Calculated properties

At the DFT-r2SCAN level, a neutral Te-on-Bi antisite (Te_Bi) in maslovite (PtBiTe) (simulation box of 24 atoms) shows a mean outward shift of the defect site's first shell of neighbours of -0.040 Å and a largest shift of a host atom of 0.060 Å.
At the PBE+D3(BJ) level, a neutral missing S atom (v_S) (site 1 of 4) in WMo3S8 in Pmm2 (simulation box of 24 atoms) shows a mean outward shift of the defect site's first shell of neighbours of -0.031 Å and a largest shift of a host atom of 0.040 Å.
According to DFT-PBEsol, a neutral As-on-P antisite (As_P) in In4P2AsSb in Pmm2 (simulation box of 32 atoms) has a mean outward shift of the defect site's first shell of neighbours of 0.067 Å and a largest shift of a host atom of 0.072 Å.
According to DFT-PBE, a neutral S vacancy in SnS2 in I-42d (30-atom cell) has a mean outward shift of the defect site's first shell of neighbours of -0.333 Å and a largest shift of a host atom of 0.565 Å.
According to DFT-PBE, a neutral missing Si atom (v_Si) (4-fold site) in FeNiSi4 in R-3m (simulation box of 24 atoms) has a mean outward shift of the defect site's first shell of neighbours of 0.010 Å and a largest shift of a host atom of 0.137 Å.
According to DFT-PBEsol, a neutral Li vacancy (12-fold site) in Li15Si4 in I-43d (38-atom cell) has a mean outward shift of the defect site's first shell of neighbours of -0.064 Å and a largest shift of a host atom of 0.161 Å.
According to DFT-PBE, a neutral missing Pd atom (v_Pd) in L10 PdPt in P4/mmm (simulation box of 32 atoms) has a mean outward shift of the defect site's first shell of neighbours of -0.056 Å and a largest shift of a host atom of 0.079 Å.
At the DFT-PBE level, a neutral missing Al atom (v_Al) in TaAl in R-3m (simulation box of 32 atoms) shows a mean outward shift of the defect site's first shell of neighbours of -0.007 Å and a largest shift of a host atom of 0.033 Å.